## Ca3SbP [Cmcm]
r2SCAN+rVV10 results
electron effective mass along b: 0.54 m0
electron m* (∥ c): 0.55 m0
electron effective mass along a: 0.64 m0

## Tl2InGaCl6 [R-3]
r2SCAN+rVV10 results
conduction-band effective mass parallel to the ab plane: 0.46 m0
electron m* (∥ c): 0.71 m0

## Sr2Ca(PO4)2 [R-3m]
r2SCAN results
conduction-band effective mass parallel to the ab plane: 0.51 m0
electron m* (∥ c): 0.65 m0

## BaZr2F10 [C2/c]
r2SCAN results
electron effective mass at 11° from the a axis: 1.9 m0
electron effective mass me* at 11° from the (001) normal: 4.8 m0

## Bi(SH)S [Pnma]
r2SCAN+rVV10 results
electron effective mass along b: 0.23 m0
electron m* (∥ c): 0.72 m0
electron effective mass along a: 1.0 m0

## CmTaO4 [C2/c]
r2SCAN results
conduction-band effective mass at 15° from the c axis: 1.7 m0
electron effective mass along b: 2.8 m0
me* at 15° from the (100) plane normal: 3.0 m0

## RbGdSe2 [R-3m]
r2SCAN+rVV10 results
conduction-band effective mass parallel to the ab plane: 0.59 m0
electron m* (∥ c): 0.79 m0

## Tl3Bi(PO4)2 [P-3m1]
r2SCAN results
conduction-band effective mass parallel to the ab plane: 0.88 m0
electron m* (∥ c): 2.0 m0

## C4H4Mn3O10P2 [P-1]
r2SCAN+U+rVV10 results
effective mass mn* for electrons 16° away from [1−10]: 3.4 m0
effective mass mn* for electrons 17° away from [110]: 3.9 m0
electron effective mass me* at 19° from the (001) normal: 9.7 m0

## C12H11IO [P-1]
r2SCAN+rVV10 results
effective mass mn* for electrons 28° away from [111]: 1.2 m0
effective mass mn* for electrons 2° away from [1−1−1]: 1.7 m0
effective mass mn* for electrons 11° away from [01−1]: 8.3 m0

## rhodonite (MnSiO3) [P-1]
r2SCAN+U results
electron effective mass at 29° from the normal to the ac plane: 0.42 m0
electron effective mass at 11° from the a axis: 0.46 m0
conduction-band effective mass at 27° from the c axis: 0.48 m0

## La2AgGaS5 [Cmc2_1]
r2SCAN results
electron effective mass along a: 0.25 m0
electron m* (∥ c): 1.6 m0
electron effective mass along b: 9.8 m0

## Tl2SnAs2O6 [P-3m1]
r2SCAN+rVV10 results
conduction-band effective mass parallel to the ab plane: 1.0 m0
electron m* (∥ c): 0.44 m0

## Li5S2Cl [P21/c]
r2SCAN results
electron effective mass along b: 0.41 m0
effective mass mn* for electrons 2° away from [10−1]: 0.45 m0
effective mass mn* for electrons 23° away from [101]: 0.72 m0

## Cs2HgF4 [I4/mmm]
r2SCAN results
conduction-band effective mass parallel to the ab plane: 0.60 m0
electron m* (∥ c): 0.77 m0

## alpha-KMo2O2(PO4)(P2O7)
r2SCAN+U results
electron effective mass me* at 5° from the (001) normal: 7.5 m0
electron effective mass at 5° from the a axis: 16 m0

## Mn2VF8 [I-42m]
r2SCAN+U results
conduction-band effective mass parallel to the ab plane: 3.0 m0

## MgSO3 [Pnma]
r2SCAN results
electron m* (∥ c): 1.0 m0
electron effective mass along a: 1.2 m0
electron effective mass along b: 3.2 m0

## Cs2Be2S3 [C2/c]
r2SCAN+rVV10 results
me* at 16° from the (100) plane normal: 1.0 m0
electron effective mass along b: 1.2 m0
conduction-band effective mass at 16° from the c axis: 1.4 m0

## Tl3Ho3PaS8 [R-3m]
r2SCAN+rVV10 results
conduction-band effective mass parallel to the ab plane: 2.1 m0
electron m* (∥ c): 1.9 m0

## Rb3NaAu2Sb2 [Pm]
r2SCAN+rVV10 results
electron effective mass along b: 0.18 m0
conduction-band effective mass at 19° from the c axis: 0.61 m0
me* at 19° from the (100) plane normal: 0.78 m0

## CsTlFe2Br8 [P-1]
r2SCAN+U+rVV10 results
electron effective mass along a: 9.6 m0

## K2YInCl6 [R3]
r2SCAN+rVV10 results
conduction-band effective mass parallel to the ab plane: 2.1 m0
electron m* (∥ c): 2.0 m0

## C4H4N4O8 [P-1]
r2SCAN+rVV10 results
electron effective mass at 12° from the a axis: 8.5 m0
electron effective mass at 10° from the normal to the ac plane: 13 m0
conduction-band effective mass at 4° from the c axis: 23 m0